Relaxed structures from a DFT study of atomic O adsorbed on Si-terminated Mo3Si(110) precovered with 17.7 Si per nm²

They can include metastable forms and reference structures, such as a clean host or a free molecule. Learned potentials proposed many of the starting structures, and made any amorphous part.

A slab (Mo48OSi48), relaxed in rev-vdW-DF2 with the first 32 atoms held:
97
Lattice="11.9807 0 0 -3.9936 11.2955 0 0 0 22.5" pbc="T T F"
Si 5.99 0 6
Si 9.984 1.412 6
Si 1.997 2.824 6
Si 5.99 4.236 6
Si -1.997 5.648 6
Si 1.997 7.06 6
Si 5.99 8.472 6
Si -1.997 9.884 6
Mo 0.499 0.706 6.865
Mo 3.494 0.706 6.865
Mo -0.499 3.53 6.865
Mo 8.486 3.53 6.865
Mo 4.493 6.354 6.865
Mo 7.488 6.354 6.865
Mo 0.499 9.178 6.865
Mo 3.494 9.178 6.865
Mo 7.987 0.706 7.729
Mo 5.99 2.118 7.729
Mo 3.994 3.53 7.729
Mo 1.997 4.942 7.729
Mo 0 6.354 7.729
Mo -1.997 7.766 7.729
Mo 7.987 9.178 7.729
Mo 5.99 10.589 7.729
Mo 1.498 2.118 8.594
Mo 10.483 2.118 8.594
Mo 6.489 4.942 8.594
Mo 9.485 4.942 8.594
Mo 2.496 7.766 8.594
Mo 5.491 7.766 8.594
Mo -1.498 10.589 8.594
Mo 1.498 10.589 8.594
Si 0.02 0.012 9.442
Si -0.008 4.235 9.441
Si 3.994 9.864 9.446
Si 3.974 1.399 9.458
Si 7.998 2.856 9.457
Si 4.006 5.664 9.472
Si 7.982 7.051 9.483
Si 0.007 8.493 9.457
Mo 9.459 0.66 10.285
Mo 6.527 0.762 10.271
Mo 5.46 3.483 10.284
Mo 2.524 3.581 10.304
Mo 1.471 6.303 10.294
Mo -1.462 6.424 10.289
Mo -2.533 9.132 10.33
Mo 6.536 9.216 10.293
Mo 0.019 2.143 11.141
Mo 1.993 9.192 11.134
Mo 1.989 0.695 11.189
Mo 10.001 3.527 11.169
Mo 7.996 4.963 11.218
Mo 6 6.354 11.227
Mo 3.976 7.761 11.199
Mo -0.002 10.602 11.196
Mo 7.582 2.18 12.13
Mo -0.45 7.851 12.115
Mo 4.464 10.458 12.101
Mo 7.597 10.704 12.095
Mo 4.394 2.072 12.16
Mo 0.488 4.847 12.165
Mo 3.538 5.037 12.172
Mo 8.461 7.731 12.295
Si -1.867 5.692 12.622
Si 6.121 0.151 12.696
Si 9.95 1.238 12.731
Si 2.013 2.852 12.736
Si 5.913 4.109 12.713
Si 1.886 7.018 12.719
Si 6.083 8.558 12.68
Si -2.01 9.798 12.779
Si 0.85 9.6 13.48
Si 3.363 0.386 13.621
Si 0.47 1.159 13.646
Si -0.937 3.195 13.594
Si 8.624 3.837 13.674
Si 7.196 5.927 13.678
Si 4.793 6.561 13.67
Si 3.24 8.913 13.654
Si 8.153 0.597 14.325
Si 6.056 2.128 14.317
Si 2.042 5.086 14.311
Si 3.916 3.502 14.372
Si 8.033 9.625 14.398
Si 5.575 9.959 14.563
Si -1.816 6.726 14.665
Si -0.127 4.722 15.14
Si -0.396 8.487 15.103
Si 1.712 2.642 15.326
Si 2.244 7.256 15.297
Si 8.007 7.428 15.293
Si 1.975 11.151 15.251
Si 6.019 4.338 15.363
Si -1.802 10.484 15.386
Si 4.503 7.912 15.646
O 0.892 7.892 16.037

A slab (Mo48OSi48), relaxed in rev-vdW-DF2 with the first 32 atoms held:
97
Lattice="11.9807 0 0 -3.9936 11.2955 0 0 0 22.5" pbc="T T F"
Si 5.99 0 6
Si 9.984 1.412 6
Si 1.997 2.824 6
Si 5.99 4.236 6
Si -1.997 5.648 6
Si 1.997 7.06 6
Si 5.99 8.472 6
Si -1.997 9.884 6
Mo 0.499 0.706 6.865
Mo 3.494 0.706 6.865
Mo -0.499 3.53 6.865
Mo 8.486 3.53 6.865
Mo 4.493 6.354 6.865
Mo 7.488 6.354 6.865
Mo 0.499 9.178 6.865
Mo 3.494 9.178 6.865
Mo 7.987 0.706 7.729
Mo 5.99 2.118 7.729
Mo 3.994 3.53 7.729
Mo 1.997 4.942 7.729
Mo 0 6.354 7.729
Mo -1.997 7.766 7.729
Mo 7.987 9.178 7.729
Mo 5.99 10.589 7.729
Mo 1.498 2.118 8.594
Mo 10.483 2.118 8.594
Mo 6.489 4.942 8.594
Mo 9.485 4.942 8.594
Mo 2.496 7.766 8.594
Mo 5.491 7.766 8.594
Mo -1.498 10.589 8.594
Mo 1.498 10.589 8.594
Si 0.007 8.489 9.443
Si 3.996 9.859 9.445
Si 0.004 0.012 9.472
Si 3.973 1.401 9.458
Si 8.003 2.842 9.469
Si -0.003 4.226 9.46
Si 4.009 5.655 9.461
Si 7.965 7.041 9.472
Mo 9.465 0.654 10.299
Mo 6.532 0.751 10.281
Mo 5.459 3.474 10.284
Mo 2.528 3.574 10.306
Mo 1.472 6.296 10.284
Mo -1.473 6.399 10.286
Mo -2.554 9.138 10.283
Mo 6.522 9.211 10.319
Mo 2.006 9.19 11.14
Mo 1.97 0.701 11.21
Mo 0 2.141 11.184
Mo 10.005 3.571 11.187
Mo 8.003 4.943 11.205
Mo 5.991 6.337 11.226
Mo 3.984 7.727 11.192
Mo 0.006 10.616 11.162
Mo -0.449 7.856 12.023
Mo 4.454 10.429 12.12
Mo 4.407 2.046 12.17
Mo 7.585 2.134 12.177
Mo 0.463 4.897 12.191
Mo 3.525 5.029 12.178
Mo 8.432 7.736 12.179
Mo 7.54 10.674 12.25
Si 6.084 0.108 12.71
Si 9.932 1.273 12.733
Si 5.896 4.08 12.713
Si 1.857 7.049 12.664
Si -1.976 9.754 12.66
Si 2.009 2.943 12.753
Si -1.888 5.837 12.756
Si 6.066 8.502 12.766
Si 0.763 9.578 13.447
Si 7.295 5.839 13.54
Si 3.247 0.432 13.595
Si 0.584 1.15 13.633
Si -0.907 3.188 13.57
Si 3.268 8.861 13.571
Si 8.686 3.787 13.666
Si 4.839 6.525 13.669
Si 8.055 0.576 14.342
Si 5.956 2.117 14.361
Si 3.846 3.538 14.402
Si 2.24 5.47 14.408
Si 5.912 10.395 14.378
Si 8.474 9.762 14.476
Si -1.507 6.231 15.048
Si 7.944 7.546 14.994
Si -0.178 8.15 14.974
Si 0.239 4.488 15.115
Si 1.752 2.461 15.339
Si 6.023 4.383 15.311
Si 1.928 11.129 15.279
Si 2.219 7.734 15.437
Si 5.611 8.12 15.39
Si -1.305 10.32 15.488
O 9.114 6.723 15.913

A slab (Mo48Si48), relaxed in rev-vdW-DF2 with the first 32 atoms held:
96
Lattice="11.9807 0 0 -3.9936 11.2955 0 0 0 22.5" pbc="T T F"
Si 5.99 0 6
Si 9.984 1.412 6
Si 1.997 2.824 6
Si 5.99 4.236 6
Si -1.997 5.648 6
Si 1.997 7.06 6
Si 5.99 8.472 6
Si -1.997 9.884 6
Mo 0.499 0.706 6.865
Mo 3.494 0.706 6.865
Mo -0.499 3.53 6.865
Mo 8.486 3.53 6.865
Mo 4.493 6.354 6.865
Mo 7.488 6.354 6.865
Mo 0.499 9.178 6.865
Mo 3.494 9.178 6.865
Mo 7.987 0.706 7.729
Mo 5.99 2.118 7.729
Mo 3.994 3.53 7.729
Mo 1.997 4.942 7.729
Mo 0 6.354 7.729
Mo -1.997 7.766 7.729
Mo 7.987 9.178 7.729
Mo 5.99 10.589 7.729
Mo 1.498 2.118 8.594
Mo 10.483 2.118 8.594
Mo 6.489 4.942 8.594
Mo 9.485 4.942 8.594
Mo 2.496 7.766 8.594
Mo 5.491 7.766 8.594
Mo -1.498 10.589 8.594
Mo 1.498 10.589 8.594
Si 0.008 8.49 9.45
Si 3.99 9.858 9.447
Si 0.004 0.011 9.468
Si 3.974 1.398 9.462
Si 7.998 2.841 9.464
Si -0.003 4.229 9.452
Si 4.01 5.654 9.461
Si 7.968 7.043 9.47
Mo 6.527 0.748 10.285
Mo 9.46 0.657 10.295
Mo 5.464 3.476 10.286
Mo 2.531 3.575 10.305
Mo 1.472 6.3 10.29
Mo -1.466 6.415 10.285
Mo -2.553 9.138 10.292
Mo 6.521 9.209 10.319
Mo 1.972 0.695 11.205
Mo 0.004 2.141 11.175
Mo 10.003 3.555 11.162
Mo 7.995 4.946 11.2
Mo 5.995 6.345 11.225
Mo 3.98 7.729 11.183
Mo 1.994 9.178 11.156
Mo 0.001 10.6 11.174
Mo -0.458 7.836 12.094
Mo 4.447 10.441 12.104
Mo 4.41 2.051 12.167
Mo 7.587 2.144 12.173
Mo 0.484 4.882 12.178
Mo 3.54 5.025 12.174
Mo 8.428 7.745 12.193
Mo 7.527 10.684 12.228
Si 6.082 0.112 12.715
Si 9.934 1.291 12.729
Si 2.018 2.921 12.746
Si 5.915 4.096 12.716
Si -1.913 5.76 12.657
Si 1.868 7.041 12.684
Si -1.982 9.765 12.675
Si 6.051 8.506 12.758
Si 0.767 9.583 13.474
Si 3.262 0.43 13.585
Si 0.566 1.15 13.637
Si -0.897 3.204 13.579
Si 7.296 5.877 13.589
Si 3.281 8.863 13.573
Si 8.69 3.791 13.668
Si 4.841 6.53 13.675
Si 8.063 0.575 14.333
Si 5.974 2.126 14.352
Si 3.855 3.525 14.4
Si 2.217 5.403 14.388
Si 8.408 9.677 14.444
Si 5.928 10.405 14.362
Si -1.541 6.452 14.846
Si 0.162 4.578 15.129
Si 8.159 7.444 15.103
Si -0.129 8.262 15.136
Si 1.711 2.522 15.33
Si 6.014 4.384 15.321
Si 1.943 11.154 15.289
Si 2.286 7.661 15.425
Si 5.692 8.104 15.362
Si -1.425 10.394 15.471
